Simulation summary

Crystal & Space group & System & Method & Remark & Work function φ [eV] & measured \\
\hline
VSi2 & P6222 & (11-22) surface, outer planes as cut: VSi2/VSi2/VSi/Si at depths of 0.0/0.3/0.6/0.7 Å & rev-vdW-DF2 & not checked against measurements & 4.74 & VSi2 (P6222): work function = 3.2 eV (298 K) \\
(3 3 5) Cu surface & Fm$\bar{3}$m & miscut from (111), without reconstruction & r2SCAN+rVV10 on rescaled PBEsol geometries & not checked against measurements & 4.68 & Cu (Fm-3m): work function = 4.48 eV (clean surface) \\
Ir & Fm$\bar{3}$m & (7 $\bar{1}$ 1) surface plane, miscut from (100), without reconstruction & r2SCAN+rVV10 on rescaled PBEsol geometries & not checked against measurements & 5.55 & - \\
Ta & Im-3m & (5 5 -2) surface, unreconstructed, vicinal to (110) & LDA on rescaled PBEsol geometries & not checked against measurements & 4.50 & - \\